[LAK on r2SCAN geometries] InGaZnO4 in the amorphous phase, O atom (bonded to 2 In and 2 Zn; 3.15 Å from the defect) at an O vacancy holding two H (charge +2; as one H on metal and a hydroxyl; the missing O was bonded to 1 In, 1 Ga and 1 Zn; nearest metals Zn at 1.9 Å, Ga at 2.0 Å, In at 2.5 Å, Ga at 2.7 Å and Ga at 3.1 Å) (remark: such values missed their lab check; a learned potential made the glass): nuclear quadrupole coupling constant C_Q of ¹⁷O = 1.64 MHz